Task: estimate the r2SCAN result for Zn2AsI in #122.
Answer: G 18 GPa and Young's modulus of elasticity 48 GPa

Task: estimate the r2SCAN result for TaRu3 in #221.
Answer: G 137 GPa and Young's modulus of elasticity 358 GPa

Q: What does r2SCAN give for V3SiN in Cmcm?
A: The G is 120 GPa and the Young's modulus of elasticity is 308 GPa.

Task: estimate the r2SCAN result for TiNbB3 in Cmcm.
Answer: G 235 GPa and Young's modulus of elasticity 545 GPa

Task: estimate the r2SCAN result for Ba2Ir5B4 in Fmmm.
Answer: G 100 GPa and Young's modulus of elasticity 252 GPa

Task: estimate the r2SCAN result for Ca4PI5 in #12.
Answer: G 14 GPa and Young's modulus of elasticity 33 GPa

Task: estimate the r2SCAN+rVV10 result for CuC2N2H10Cl4 in #14.
Answer: G 11 GPa and Young's modulus of elasticity 29 GPa

Task: estimate the PBEsol result for PtSnSi in #166.
Answer: G 24 GPa and Young's modulus of elasticity 67 GPa

Task: estimate the r2SCAN+rVV10 result for AgMg2AlSe4 in I-42m.
Answer: G 17 GPa and Young's modulus of elasticity 47 GPa

Q: What does r2SCAN+U give for Ba2MnTeO6 in #225?
A: The G is 70 GPa and the Young's modulus of elasticity is 177 GPa.

Q: What does r2SCAN give for V4AlC3 MAX phase?
A: The G is 178 GPa and the Young's modulus of elasticity is 425 GPa.

Task: estimate the r2SCAN result for Fe3Pt4Cu in P4/mmm.
Answer: G 82 GPa and Young's modulus of elasticity 218 GPa

Task: estimate the r2SCAN result for Mg2In in #189.
Answer: G 18 GPa and Young's modulus of elasticity 48 GPa

Q: What does r2SCAN give for Ti3Sb in I4/mcm?
A: The G is 61 GPa and the Young's modulus of elasticity is 156 GPa.

Task: estimate the r2SCAN result for RuP3 in P-1.
Answer: G 128 GPa and Young's modulus of elasticity 308 GPa

Task: estimate the PBEsol result for VCr2C2 in #63.
Answer: G 119 GPa and Young's modulus of elasticity 318 GPa

Task: estimate the r2SCAN result for ScV2Ga4 in #139.
Answer: G 83 GPa and Young's modulus of elasticity 199 GPa

Task: estimate the r2SCAN result for Ag2HgSiSe4 in #121.
Answer: G 14 GPa and Young's modulus of elasticity 38 GPa

Q: What does r2SCAN+U give for GdBi3Fe4O12 in Pm?
A: The G is 78 GPa and the Young's modulus of elasticity is 204 GPa.

Q: What does r2SCAN give for Ti3AsN in Cmcm?
A: The G is 103 GPa and the Young's modulus of elasticity is 262 GPa.

Task: estimate the r2SCAN result for Cs2SiS3 in #12.
Answer: G 7 GPa and Young's modulus of elasticity 19 GPa

Q: What does r2SCAN give for NdNiGe2 in #63?
A: The G is 55 GPa and the Young's modulus of elasticity is 140 GPa.

Task: estimate the r2SCAN result for MnGa2 in #123.
Answer: G 62 GPa and Young's modulus of elasticity 150 GPa

Task: estimate the r2SCAN result for Ga2GeSe in #122.
Answer: G 36 GPa and Young's modulus of elasticity 89 GPa

Q: What does r2SCAN give for Th2Tc2C3 in #12?
A: The G is 81 GPa and the Young's modulus of elasticity is 208 GPa.

Task: estimate the r2SCAN+rVV10 result for Hg3CdS4 in #121.
Answer: G 14 GPa and Young's modulus of elasticity 38 GPa

Q: What does r2SCAN+rVV10 give for beta-selenium dioxide?
A: The G is 18 GPa and the Young's modulus of elasticity is 45 GPa.

Task: estimate the r2SCAN result for Bi6NbO12 in #148.
Answer: G 30 GPa and Young's modulus of elasticity 80 GPa

Q: What does r2SCAN give for BaAg2O2 in #141?
A: The G is 21 GPa and the Young's modulus of elasticity is 57 GPa.

Task: estimate the PBEsol result for Zr4IrGa in #124.
Answer: G 29 GPa and Young's modulus of elasticity 82 GPa

Q: What does r2SCAN give for Th3Pt4 in #148?
A: The G is 28 GPa and the Young's modulus of elasticity is 79 GPa.

Task: estimate the r2SCAN result for BaSrO2 in #166.
Answer: G 46 GPa and Young's modulus of elasticity 117 GPa